Calculations on TiN(001)/a-Ta₂O₅/TiN(001) stack with 5.2 excess O nm⁻² and an interstitial H (depth in electrode 3.3 Å (from interface 1), sheet density 8.6×10¹³ cm⁻²) with LAK (remark: one site in one model) yield a Bader charge on H of -0.42 e.